| formula | space group | system | theory | remark | result |
|---|---|---|---|---|---|
| AgScSe2 | P-3m1 | - | DFT-r2SCAN | - | position of the strongest Raman peak 177 cm-1; area % of the strongest Raman peak 72; absolute Raman scattering efficiency of the strongest line 5000 ×10⁻⁹ per cm per sr; summed Raman efficiency ΣS_i (all peaks) 7000 ×10⁻⁹ per cm per sr; mean optical dielectric constant 10.23 |
| trigonal BaIrSbO6 | P312 | - | DFT-r2SCAN | - | upper limit of the phonon spectrum 684 cm-1; average phonon wavenumber 350 cm-1; θD (from mean phonon frequency) 671 K; largest phonon DOS gap 90 cm-1; zero-point energy 65.1 meV per atom; specific heat at constant volume at 298 K 0.313 J/(g K) |
| orthorhombic Li2CdSiO4 | Pmn21 | hole-type charge carriers | HSE06 + SOC | - | maximum PF/τ at 300 K 24 ×10¹⁰ W/(m K² s); maximum PF/τ at 600 K 39 ×10¹⁰ W/(m K² s); maximum PF/τ at 900 K 40 ×10¹⁰ W/(m K² s) |
| rock-salt TmP | - | electron transport | r2SCAN + SOC | The undoped crystal's own electrons and holes change the coefficient by 10 μV/K or more up to 10²⁰ per cm³ at 300 K, up to 10²¹ at 600 K and up to 10²¹ at 900 K, and the second set's often at heavier doping and lower temperature too. Those values hang on the overlap, and on giving electrons and holes the same relaxation time. r2SCAN can close a real gap. In the DFT code and without spin-orbit coupling, HSE06 gives these bands no gap | 600 K Seebeck coefficient when doped to 1e+18 carriers per cubic centimeter -9 uV/K; 600 K Seebeck coefficient when doped to 1e+19 carriers per cubic centimeter -10 uV/K; 600 K Seebeck coefficient when doped to 1e+20 carriers per cubic centimeter -12 uV/K; 600 K Seebeck coefficient when doped to 1e+21 carriers per cubic centimeter -25 uV/K |
| orthorhombic Ca2TaWN5 | Cmc21 | absolute temperature 300 K | DFT-r2SCAN | - | frequency at 50% cumulative lattice thermal conductivity for 100 nm grains 89 cm-1; frequency at 90% cumulative lattice thermal conductivity for 100 nm grains 240 cm-1 |
| orthorhombic Zn2TaN3 | Cmc21 | - | DFT-r2SCAN | signs depend on the cell's orientation | d33 coefficient for second-harmonic generation 22.8 pm/V; d31 coefficient for second-harmonic generation -9.75 pm/V; d32 coefficient for second-harmonic generation -8.54 pm/V |
| trigonal CdPtCl6 | P-31c | absolute temperature 300 K | r2SCAN+rVV10 | - | phonon thermal conductivity in the a direction inside one 100 nm grain 1.3 W/m·K; κL ∥ b (within one 100 nm grain) 1.3 W/m·K; lattice thermal conductivity along the c axis within a single 100 nm grain 0.49 W/m·K |
| monoclinic CaSn(AsO4)2 | C2/m | hole-type charge carriers | HSE06 + SOC | - | 300 K Seebeck coefficient when doped to 1e+18 carriers per cubic centimeter 677 uV/K; 300 K Seebeck coefficient when doped to 1e+19 carriers per cubic centimeter 480 uV/K; 300 K Seebeck coefficient when doped to 1e+20 carriers per cubic centimeter 286 uV/K; 300 K Seebeck coefficient when doped to 1e+21 carriers per cubic centimeter 113 uV/K |